α-cristobalite SiO2(101) with 4.9 single silanols per nm², band of the Si-O stretch of O bonded to Si and Ta (mixed with the Ta-O stretch of O bonded to Si and Ta; one mode per cell) at the reacting site after the step Ta-O-H* + HfCl4 → Ta-O-HfCl3* + HCl (earlier: TaCl5 binds at O-H and loses Cl as HCl, then H2O replaces the grafted group's Cl with OH, releasing HCl (four times)), 1.6 nm² cell | DFT-PBEsol (remark: not checked against measurements; the product may have lower forms) | out-of-plane IR intensity per cell: 200 km/mol